1. Hf₂TiS₄Se₂, neutral Se-on-S antisite defect (Se_S) (next to 2 Hf and 1 Ti) in a sheet, 27-atom host supercell: hybrid DFT (HSE06) electron affinity 5.21 eV
2. AgH₃NBr (010) surface [P2₁/m], 8.9 Å thick layer: DFT (PBEsol) electron affinity 2.74 eV
3. NbCuTe₂ (niobium copper telluride) [P2₁/m], (010) slab, 5.7 Å thick layer: hybrid DFT (HSE06) electron affinity 4.18 eV
4. Tl₂O₂ClBr [Pmm2], sheet, 1-layer: PBEsol+D3 (remark: doubtful) electron affinity 6.06 eV
5. Ag₂GeSSe₂ (010) surface [Cmc2₁], 10.7 Å thick layer: hybrid DFT (HSE06) electron affinity 4.31 eV
6. CsTlCu2Cl4 [I222], (010) surface, 7.9 Å film: hybrid DFT (HSE06) electron affinity 2.27 eV
7. PbSnO3 [C2/m], (100) surface, 18.8 Å film: DFT (PBEsol) electron affinity 4.44 eV
8. CdInSbSe (112̄0) surface [R3m], 13.4 Å thick layer: hybrid DFT (HSE06) electron affinity 3.98 eV
9. Al4NP3 [R3m], (11-20) surface, 5.5 Å film: HISS electron affinity 4.60 eV
10. CdInPSe, (11-20) film, roughly 8 angstroms thick, using the ordered phase's crystallographic axes, outermost phosphorus atoms replaced by antimony: DFT (PBEsol) electron affinity 3.87 eV
11. SrBi₂O₄ (strontium bismuth oxide) [R3̄m], sheet, 2-layer: HSE06+D3 electron affinity 1.63 eV
12. delafossite copper aluminum oxide (112̄0) surface [R3̄m], 5.7 Å thick layer: r2SCAN-L electron affinity 2.92 eV
13. SnZrBr6 [R-3], (11-20) surface, 10.2 Å film: DFT (r2SCAN) electron affinity 4.56 eV
14. K₂LiGaAs₂ (potassium lithium gallium arsenide) [Cmce], (110) slab, 9.6 Å thick layer: r2SCAN+rVV10+SOC electron affinity 2.13 eV
15. RbY₂TlS₄ (rubidium yttrium thallium sulfide) [P6̄m2], (112̄0) slab, 10.0 Å thick layer: HISS electron affinity 1.63 eV
16. BaAuSbTe₃ (010) surface [P2₁/m], 8.9 Å thick layer: DFT (PBEsol) electron affinity 3.65 eV